Simulation summary

BaCaGeS4 in P21/m, Br substituting for S (site 1 of 3), 1 in 16 by DFT-r2SCAN → theoretical energy separation between the highest filled and lowest empty states 0.831 eV
NiPt5Co4 in P4/mmm by MACE-MPA-0 (machine-learned potential) → bulk modulus K 231 GPa
InSn3Te4 in P4/mmm, Ga substituting for Sn (site 1 of 2), 1 in 12 by r2SCAN+SOC → D(E) averaged from about 0.4 eV below to about 0.4 eV above E_F 0.278 states/eV per atom
AlInB4N6 in P3m1, Pb_Al defect, site fraction 1/4 by PET-OMat-S (machine-learned potential) → substitution energy 8.61 eV
Ga3InAs3Sb in R3m, Sn_Ga defect (site 1 of 3), site fraction 1/12 by DFT-r2SCAN → lattice parameter a 4.202 Å, unit cell dimension c 41.27 Å, ⟨d⟩ from the doped site to its 4 NNs 2.713 Å, relative change in mean atomic volume 2.350 %
ordered In0.25Ga0.75As in Amm2 by mBEEF (remark: doubtful: it includes the strain energy of another functional's geometry) → ΔE_mix vs. P42/mnm InAs and P42/mnm GaAs 22.63 meV/atom
ordered In0.25Al0.75Sb (11-20) surface in R3m, film thickness 6.6 Å by PET-OMAD-S+D3(BJ) (machine-learned potential) → surface energy γ 0.79 J m⁻²
CoNb2, (101) thin film, around 10 Å in thickness by BLYP → theoretical E_g 0.00 eV
CoRu7 in P-6m2 by MACE-MPA-0 (machine-learned potential) (remark: without LO-TO splitting) → ω_max(Γ) 247 1/cm
VSb2Se4 in P-1, Mo_V defect (site 1 of 2), site fraction 1/4 by rVV10 → D(E) averaged from about 0.4 eV below to about 0.4 eV above E_F 0.530 states/eV per atom, electron spin polarization in an energy window around E_F 36.59 %, net spin magnetisation per cell 10.69 μB, maximum spin magnetic moment on a single atom 2.457 μB
In2ZnPd3 (1 1 0) surface in P4/mmm, film thickness 11.2 Å by DFT-HSE06 (remark: doubtful) → D(E) averaged from about 0.2 eV below to about 0.2 eV above E_F 0.307 states/eV per atom
In2Cu9Mg in C2/m, C_i^0 defect, 36-atom simulation cell by DFT-r2SCAN → D(E) averaged from about 0.4 eV below to about 0.4 eV above E_F 0.326 states/eV per atom
Hf2ZrS4Se2 in C2, sheet, 1 layer by r2SCAN+D3(BJ) → hole eff. mass (directional harmonic avg.) 0.256 m_e
RhZrMg (0 0 1) surface in Pnma, film thickness 12.2 Å by DFT-PBEsol → D(E) averaged from about 0.2 eV below to about 0.2 eV above E_F 0.713 states/eV per atom
AgC2N2H4S in P-1, Cd_Ag defect, site fraction 1/6 by AM05 (remark: doubtful: it includes the strain energy of another functional's geometry) → substitution energy 0.69 eV
GaScMg in Pnma by DFT-PBEsol → formation enthalpy -0.42 eV atom⁻¹
SnAg3Mg4 in R-3m by MACE-MPA-0 (machine-learned potential) → single-crystal elastic constant C44 13.31 GPa, Hill-averaged Poisson ratio 0.381, isotropic aggregate V_P 3.442 km s⁻¹, transverse elastic wave velocity in the polycrystal 1.510 km s⁻¹, Debye temperature from elastic constants 187.9 K
Al3PAs2 in I-4m2 by BLYP → theoretical E_g 1.73 eV
Ru6V5Mg, (001) thin film, roughly 13 Å in thickness, a {110} face of the cubic parent, outermost ruthenium substituted with nickel by DFT-PBEsol → net magnetization 0.23 Bohr magnetons per atom
barium zincate (BaZnO2) in Pnma by HISS+SOC → theoretical E_g 4.66 eV
CoPt2Ni4 in C2/m, (110) surface, 10.0 Å film by DFT-HSE06 → net magnetization 0.96 Bohr magnetons per atom
PbSnPd4YMg in C2/m by SevenNet-0 (machine-learned potential) → formation enthalpy -0.66 eV atom⁻¹
Zn4Pd5Pt4, (110) thin film, about 14 Å thick, orientation given in the ordered crystal's axes, with gold in place of the outermost platinum by DFT-PBEsol → work function Φ 4.85 eV
RhIrGe4 in I41/amd by DFT-PBEsol → frequency of the lowest Γ-point optical mode (negative values denote imaginary frequencies) 67.96 1/cm